Calculations on a Zn dopant on a B site in Tl3BO3 (P6_3/m) (1/4 substitution) with DFT-r2SCAN yield a substitution energy of 4.4 eV.
With AM05, we obtain for a La dopant on a Ba site in Ba2TiSnO6 (Amm2) (1/6 substitution) (remark: doubtful: it includes the strain energy of another functional's geometry) a substitution energy of -0.3 eV.
Calculations on Al substituting for Zn (site 5 of 6) in Cd2Zn6S5Te3 (P3m1) (1 in 18) with r2SCAN+D3(BJ)-ATM (remark: doubtful: it includes the strain energy of another functional's geometry) yield a substitution energy of 1.0 eV.
With DFT-r2SCAN, we obtain for a Ti dopant on a Mg site in normal spinel MgAl2O4 (1/8 substitution) a substitution energy of 2.5 eV.
Calculations on Bi substituting for Si (next to 1 Ge, 4 Si and 5 W) in W3GeSi5 (Fmm2) (1 in 15) with rMS-RPBEl (remark: doubtful: it includes the strain energy of another functional's geometry) yield a substitution energy of 4.1 eV.
With r2SCAN+SOC, we obtain for a Ga dopant on a Pt site (next to 4 Mo and 8 W) in ordered W1.5Mo1.5Pt (P4mm) (1/8 substitution) a substitution energy of 0.4 eV.
Calculations on Mn substituting for Si in β-MoSi2 (P6222) (1 in 18) with WC (remark: doubtful: it includes the strain energy of another functional's geometry) yield a substitution energy of 1.2 eV.
With GAM, we obtain for a Mo dopant on a Ta site (site 3 of 4) in TaW (P-1) (1/16 substitution) a substitution energy of -0.4 eV.